| formula | space group | functional | result |
|---|---|---|---|
| monoclinic Ag3PF6Br2 | C2/m | DFT-r2SCAN | average QTAIM atomic volume of Ag 22.0 Å³; average QTAIM atomic volume of P 2.2 Å³; average QTAIM atomic volume of Br 30.5 Å³; average QTAIM atomic volume of F 13.4 Å³ |
| hexagonal Bi2NbHf6 | P-62m | DFT-r2SCAN | average QTAIM atomic volume of Hf 19.0 Å³; average QTAIM atomic volume of Nb 25.3 Å³; average QTAIM atomic volume of Bi 32.0 Å³ |
| triclinic C17H16BrNO3S | P-1 | r2SCAN+rVV10 | average QTAIM atomic volume of C 9.8 Å³; average QTAIM atomic volume of H 6.6 Å³; average QTAIM atomic volume of O 17.0 Å³; average QTAIM atomic volume of N 11.3 Å³; average QTAIM atomic volume of S 5.6 Å³; average QTAIM atomic volume of Br 35.8 Å³ |
| hexagonal InHf2 | P63/mmc | DFT-r2SCAN | average QTAIM atomic volume of Hf 19.3 Å³; average QTAIM atomic volume of In 26.1 Å³ |
| LaRh2Al3 | P6/mmm | DFT-r2SCAN | average QTAIM atomic volume of La 21.8 Å³; average QTAIM atomic volume of Rh 27.0 Å³; average QTAIM atomic volume of Al 10.8 Å³ |
| tetragonal ZnIrRh2 | P4/mmm | DFT-r2SCAN | average QTAIM atomic volume of Rh 14.5 Å³; average QTAIM atomic volume of Ir 14.7 Å³; average QTAIM atomic volume of Zn 11.1 Å³ |
| monoclinic IrCo | Cm | DFT-r2SCAN | average QTAIM atomic volume of Co 10.0 Å³; average QTAIM atomic volume of Ir 15.5 Å³ |
| tetragonal Al4W2Ca | I4/mmm | DFT-r2SCAN | average QTAIM atomic volume of Ca 12.7 Å³; average QTAIM atomic volume of W 25.9 Å³; average QTAIM atomic volume of Al 14.1 Å³ |
| tetragonal Co8Mo | I4/mmm | DFT-r2SCAN | average QTAIM atomic volume of Mo 13.5 Å³; average QTAIM atomic volume of Co 11.1 Å³ |
| monoclinic CoBaP | P21/c | DFT-r2SCAN | average QTAIM atomic volume of Ba 27.9 Å³; average QTAIM atomic volume of Co 16.6 Å³; average QTAIM atomic volume of P 26.1 Å³ |
| monoclinic KRbGeSeS2 | C2/m | r2SCAN+rVV10 | average QTAIM atomic volume of Rb 29.0 Å³; average QTAIM atomic volume of K 21.9 Å³; average QTAIM atomic volume of Ge 14.0 Å³; average QTAIM atomic volume of Se 42.3 Å³; average QTAIM atomic volume of S 35.3 Å³ |
| cubic SrK6Cl8 | Fm-3m | r2SCAN+rVV10 | average QTAIM atomic volume of K 21.5 Å³; average QTAIM atomic volume of Sr 18.3 Å³; average QTAIM atomic volume of Cl 38.2 Å³ |
| hexagonal Sn2Al3CuSc3 | P-62m | DFT-r2SCAN | average QTAIM atomic volume of Sc 12.4 Å³; average QTAIM atomic volume of Cu 24.0 Å³; average QTAIM atomic volume of Al 14.4 Å³; average QTAIM atomic volume of Sn 34.8 Å³ |
| La6GeSi2Br3 | C2/m | r2SCAN+rVV10 | average QTAIM atomic volume of La 25.2 Å³; average QTAIM atomic volume of Ge 36.4 Å³; average QTAIM atomic volume of Si 35.9 Å³; average QTAIM atomic volume of Br 34.4 Å³ |
| hexagonal Pd2MgYAs2 | P63/mmc | DFT-r2SCAN | average QTAIM atomic volume of Y 15.4 Å³; average QTAIM atomic volume of Mg 5.7 Å³; average QTAIM atomic volume of Pd 21.8 Å³; average QTAIM atomic volume of As 22.4 Å³ |
| orthorhombic IrGa2CoO8 | Cmmm | r2SCAN+U | average QTAIM atomic volume of Co 6.8 Å³; average QTAIM atomic volume of Ga 6.9 Å³; average QTAIM atomic volume of Ir 10.7 Å³; average QTAIM atomic volume of O 10.9 Å³ |
| MnZnAl2 | I4/mmm | DFT-r2SCAN | average QTAIM atomic volume of Mn 15.8 Å³; average QTAIM atomic volume of Zn 15.4 Å³; average QTAIM atomic volume of Al 12.6 Å³ |
| orthorhombic NpAc2O6 | Pnnm | r2SCAN+U | average QTAIM atomic volume of Ac 24.4 Å³; average QTAIM atomic volume of Np 14.2 Å³; average QTAIM atomic volume of O 18.0 Å³ |
| orthorhombic PuAuFrSe3 | Cmcm | r2SCAN+rVV10 | average QTAIM atomic volume of Fr 40.7 Å³; average QTAIM atomic volume of Au 23.9 Å³; average QTAIM atomic volume of Pu 19.7 Å³; average QTAIM atomic volume of Se 32.5 Å³ |
| Pt2CuAu | R-3m | DFT-r2SCAN | average QTAIM atomic volume of Pt 16.6 Å³; average QTAIM atomic volume of Cu 10.8 Å³; average QTAIM atomic volume of Au 16.1 Å³ |
| triclinic K3TcO2C4N4 | P-1 | DFT-r2SCAN | average QTAIM atomic volume of K 21.2 Å³; average QTAIM atomic volume of Tc 10.9 Å³; average QTAIM atomic volume of C 12.5 Å³; average QTAIM atomic volume of O 17.4 Å³; average QTAIM atomic volume of N 24.4 Å³ |
| tetragonal ZnPt4La2Sb3 | P-4m2 | DFT-r2SCAN | average QTAIM atomic volume of La 22.5 Å³; average QTAIM atomic volume of Pt 24.2 Å³; average QTAIM atomic volume of Zn 14.4 Å³; average QTAIM atomic volume of Sb 21.1 Å³ |
| hexagonal Ir3RuLa2 | P63/mmc | DFT-r2SCAN | average QTAIM atomic volume of La 18.8 Å³; average QTAIM atomic volume of Ru 17.3 Å³; average QTAIM atomic volume of Ir 19.7 Å³ |
| Ba3Pd2 | R-3 | DFT-r2SCAN | average QTAIM atomic volume of Ba 34.6 Å³; average QTAIM atomic volume of Pd 37.3 Å³ |
| orthorhombic Bi8AgBa4 | Pmm2 | r2SCAN+rVV10 | average QTAIM atomic volume of Ba 28.9 Å³; average QTAIM atomic volume of Ag 23.6 Å³; average QTAIM atomic volume of Bi 39.9 Å³ |
| Rb2NaPdF6 | I4/mmm | DFT-r2SCAN | average QTAIM atomic volume of Rb 24.1 Å³; average QTAIM atomic volume of Na 7.6 Å³; average QTAIM atomic volume of Pd 11.9 Å³; average QTAIM atomic volume of F 14.8 Å³ |
| orthorhombic Pd2TmSi | Pnma | DFT-r2SCAN | average QTAIM atomic volume of Tm 14.7 Å³; average QTAIM atomic volume of Pd 19.6 Å³; average QTAIM atomic volume of Si 14.2 Å³ |
| cubic BiFe6Sc12 | Im-3 | DFT-r2SCAN | average QTAIM atomic volume of Sc 14.7 Å³; average QTAIM atomic volume of Fe 26.2 Å³; average QTAIM atomic volume of Bi 42.9 Å³ |
| La4SiTe3 | P2/c | r2SCAN+rVV10 | average QTAIM atomic volume of La 24.6 Å³; average QTAIM atomic volume of Si 37.6 Å³; average QTAIM atomic volume of Te 43.0 Å³ |
| YP3O9 | Cc | DFT-r2SCAN | average QTAIM atomic volume of Y 12.8 Å³; average QTAIM atomic volume of P 2.8 Å³; average QTAIM atomic volume of O 17.8 Å³ |
| cubic MnK4Cl6 | Im-3m | r2SCAN+U+rVV10 | average QTAIM atomic volume of K 21.7 Å³; average QTAIM atomic volume of Mn 11.3 Å³; average QTAIM atomic volume of Cl 34.6 Å³ |
| GaPu3S6 | Cmc21 | DFT-r2SCAN | average QTAIM atomic volume of Ga 12.9 Å³; average QTAIM atomic volume of Pu 20.7 Å³; average QTAIM atomic volume of S 28.0 Å³ |